formula & symmetry & case & theory & remark & result \\
\hline
LaBaS$_{2}$F & No. 129 & (100) face, 4.2 Å thick film & HSEsol & - & calculated smallest direct gap 3.220 eV \\
AuCr4GaS8 & F-43m & - & hybrid DFT (HSE06) & not the ground state & calculated widest gap near the Fermi level 0.811 eV; calculated gap between filled and empty levels 0.811 eV; largest spin moment on one atom 3.069 μB \\
Sn$_{3}$GeSi$_{8}$ & No. 156 & Sn$_\text{Si}^{×}$ (site 8 of 8), 48-atom simulation cell, with respect to the elemental phases & hybrid DFT (HSE06) & doubtful: it includes the strain energy of another functional's geometry & defect formation energy 0.63 eV \\
In$_{5}$Te$_{2}$Se$_{2}$S & No. 160 & - & SevenNet-l3i5 (machine-learned potential) & - & bulk modulus 35 GPa \\
AgNiMg$_{2}$ & No. 225 & Vac$_\text{Ag}^{×}$, 32-atom simulation cell, with respect to the elemental phases & optB88-vdW & doubtful: it includes the strain energy of another functional's geometry & defect formation energy 0.67 eV \\
Zn$_{6}$S$_{3}$SeTe$_{2}$ & No. 1 & Cl$_\text{S}$ (site 1 of 3), site fraction 1/6 & hybrid DFT (HSE06) & doubtful: it includes the strain energy of another functional's geometry & substitution energy 1.62 eV \\
VCrCsCl$_{6}$ & No. 149 & (11$\bar{2}$0) face, 6.2 Å thick film & DFT (r2SCAN) & - & mean distance to the nearest neighbour 2.409 Å; distance between the film's outermost nuclei 6.333 Å; shortest distance between two atoms 2.226 Å \\
Rh$_{6}$LaSi$_{3}$Sb & No. 187 & Vac$_\text{Si}^{×}$, 33-atom simulation cell, with respect to the elemental phases & DFT (PBEsol) & - & defect formation energy 3.65 eV \\
AuTiHfN & No. 63 & (001) face, 6.4 Å thick film & TM & - & work function 3.95 eV \\
Bi$_{2}$ZnBa$_{2}$ & No. 15 & Hg$_\text{Zn}$, site fraction 1/6 & r²SCAN+D3(BJ) & - & calculated widest gap near the Fermi level 0.258 eV; calculated gap between filled and empty levels 0.258 eV \\
SrCa2Al & P4mm & (110) surface, 5.4 Å film & DFT (PBEsol) & doubtful & density of states within about 0.2 eV of the Fermi level 1.024 states/eV per atom \\
Fe$_{4}$Mn & No. 166 & (0001) face, 4.0 Å thick film & DFT (PBEsol) & - & density of states within about 0.2 eV of the Fermi level 1.138 states/eV per atom; spin polarisation near the Fermi level 2.43 %; largest spin moment on one atom 2.704 μB \\